First-principles data

r²SCAN run on monoclinic NaCaMgAlS4 (#7) (remark: relaxed again to a b axis 15% shorter than its try's) finished: hydrostatic piezoelectric strain constant = 25.1 pC/N, maximum shear-mode piezoelectric charge coefficient = 36.3 pC/N, maximum thickness-shear electromechanical coupling coefficient k² = 24.3 %
r²SCAN run on Cs2MgSb (R3m) finished: E_f = -0.45 eV atom⁻¹
r2SCAN+rVV10 run on tetragonal CdIn4Al2As4Se4 (#119) finished: modulus of rigidity = 24 GPa, elastic modulus = 61 GPa
HSE06, on the structure from r2SCAN, of the electrons alone, at long wavelengths run on orthorhombic Sr2ScGaO5 finished: HSE06 birefringence = 0.028, refractive index n (HSE06) = 1.859
Boltzmann equation in PET-MAD, on a structure that the potential relaxed and DFT didn't run on rhombohedral BaMg6Si2As2 (#166), temperature: 300 finished: Tr(κ_L)/3 at 300 K (BTE, ML interatomic potential) = 4.14 W/m·K, κ_ph at 300 K along the most thermally conductive direction, from the BTE using a machine learning potential (MLP) = 5.07 W/m·K, Boltzmann-transport lattice thermal conductivity κ_l along the poorest-conducting direction at 300 K from a machine-learned force field = 2.29 W/m·K, κ_L,max/κ_L,min at 300 K (MLIP, BTE) = 2.21, directionally averaged lattice thermal conductivity κ_L of the isotopically pure crystal at 300 K from the phonon BTE with an ML potential = 4.25 W/m·K, mean frequency-normalised phonon linewidth at 300 K from MLIP-based Boltzmann transport = 1.27 %
HSE run on tetragonal Hg2CdZnTe4 (#111) finished: computed VBM–CBM gap = 0.85 eV
r²SCAN run on tetragonal ordered CuGa0.5Al1.5 (#115) finished: crystallographic density D_x = 4.91 g/cm^3, E_hull (compound itself excluded from the hull) = 3 meV atom⁻¹, cohesive energy per atom = 3.75 eV atom⁻¹, N(E_F) = 0.27 per eV per atom
r²SCAN run on La3SbO3 (Fmmm) finished: bulk modulus B = 61 GPa
r²SCAN run on Sc2Mg3Ga6Al9 (R-3m) finished: energy width of the hyperbolic regime = 0.00 eV, C*_ab = 1, CIE L* = 89, a* (redness/greenness) = 1, CIE b* = -1, lowest principal plasma energy = 4.40 eV
PBEsol, from the optical spectrum run on trigonal CaHfZrN3 (#156), wavelength: 555, thickness: 200 finished: plasma frequency of the conduction electrons = 3.64 eV
r2SCAN+rVV10 run on AgCuCdAlSe4 (I-4) finished: polarization-dependent reflectance difference (1064 nm) = 33 points
HSE run on triclinic Ni11Ge2O16 (#2), temperature: 300 finished: relative contribution of four-phonon processes to the scattering of heat-carrying modes at 300 K, from the Boltzmann transport equation with HSE06 = 2.7 %, phonon mean free path at 50% cumulative lattice thermal conductivity at 300 K (BTE, HSE06) = 76.4 nm
HSE run on Cu5GaTe4 (I-42m) finished: computed VBM–CBM gap = 0.00 eV
r2SCAN+rVV10 run on orthorhombic lithium indium telluride (LiInTe2) (#33) finished: crystallographic density D_x = 4.77 g/cm^3, E_hull (compound itself excluded from the hull) = -28 meV atom⁻¹, cohesive energy per atom = 3.06 eV atom⁻¹; vs expt.: LiInTe2 (tetragonal, I-42d): density 4.87 g/cm³
r²SCAN run on tetragonal V4CrC4 (#87), (1 3 0) surface finished: surface energy σ = 2.06 J/m^2
r²SCAN run on Sc3HfN4 (P63/mmc) finished: bulk modulus B = 229 GPa